Calculated properties

amorphous InGaZnO4 cooled from the melt at 3 K/ps, O atom (bonded to 1 In, 1 Ga and 1 Zn; to 2 In, 1 Ga and 1 Zn without the defect; 3.60 Å from the defect) at an O vacancy holding two H (charge +2; as one H on metal and a hydroxyl; the missing O was bonded to 2 In, 1 Ga and 1 Zn; nearest metals Ga at 1.9 Å, Zn at 2.1 Å, In at 2.3 Å, In at 2.5 Å and Zn at 3.3 Å)
functional: r2SCAN
remark: not checked against measurements; a learned potential made the glass; without the cell's charged background, about 0.2 eV higher per unit of positive charge; with the core hole its sign may differ
initial-state O 1s core-level binding energy shift relative to the O average in the defect-free film: 0.26 eV
O 1s BE shift (initial state only, same atom, defective minus pristine): 0.06 eV